| compound | space group | method | magnetic moment per atom [Bohr magnetons per atom] |
|---|---|---|---|
| LaY2C4 | C2/m | vdW-DF3-opt2 | 0.0 |
| HgIn2Te3Se | P1 | r2SCAN+rVV10 | 0.0 |
| ζ-Nb2O5 | - | HSE06 | 0.0 |
| SbTe2 | P-3m1 | r2SCAN+rVV10 | 0.0 |
| trigonal MgGe3O6 | #149 | r2SCAN | 0.0 |
| Zr3Re3O | Fd-3m | r2SCAN | 0.0 |
| monoclinic Re8OsPt | #6 | r2SCAN | 0.0 |
| triclinic LiSi11B6 | #2 | r2SCAN | 0.0 |
| rhombohedral InGaTeSe | #160 | r2SCAN+rVV10 | 0.0 |
| cubic LiIn2S4 | #227 | LDA | 0.0 |
| trigonal LuBiAlTe3 | #164 | optB88-vdW | 0.0 |
| orthorhombic Li3MgHf12N16 | #71 | r2SCAN | 0.0 |
| rhombohedral NiPtO3 | #148 | r2SCAN+U | 0.0 |
| triclinic Lu4HfGe2O12 | #2 | HSE06 | 0.0 |
| orthorhombic ThOsSe2S | #62 | HSE06+D3 | 0.0 |
| As2S3 | P63 | rev-vdW-DF2 | 0.0 |
| CsNa2Sn3Sb3 | P3m1 | r2SCAN+rVV10 | 0.0 |
| SrCu10O6 | P21/c | r2SCAN+U | 0.0 |
| monoclinic TiPdAu3 | #8 | LDA | 0.0 |
| tetragonal ZnMn2WN4 | #121 | HSE06 | 0.0 |
| rhombohedral LaAl3(BO3)4 | #155 | HSE06 | 0.0 |
| triclinic Ga11Ti2V11O48 | #1 | r2SCAN | 0.0 |
| orthorhombic V2BeSi3 | #20 | r2SCAN | 0.0 |
| orthorhombic TaRe2B | #62 | r2SCAN | 0.0 |